Computed values

Compound  Case  Theory  Remark  Result
oxygen vacancy with incorporated hydrogen near the interface of amorphous SiO2 on amorphous InGaZnO4, model 2  a-InGaZnO4 side of interface 1, d = 0.5 Å  HSE  one site in one model; the passivant doesn't stay bonded at the defect; includes a wider rearrangement of the stack; this method missed its lab check  +3/+1 CTL referenced to the VBM of amorphous InGaZnO4 2.45 eV
an O vacancy near the interface of amorphous Al2O3 on amorphous InGaZnO4  1.2 Å into the amorphous Al2O3 from interface 1, at a site bonded to 2 Al + 1 Ga  HSE  one site in one model; one charge is only metastable; includes a wider rearrangement of the stack; not converged with the cell's size; a lower structure may be missing; this method missed its lab check  +2/+1 CTL referenced to the VBM of amorphous InGaZnO4 4.08 eV; E_CBM(a-InGaZnO4) − ε(+2/+1) -1.45 eV; +2/+1 CTL referenced to the VBM of amorphous Al2O3 3.73 eV; E_CBM(a-Al2O3) − ε(+2/+1) 1.71 eV; +2/0 CTL referenced to the VBM of amorphous InGaZnO4 3.22 eV; E_CBM(a-InGaZnO4) − ε(+2/0) -0.60 eV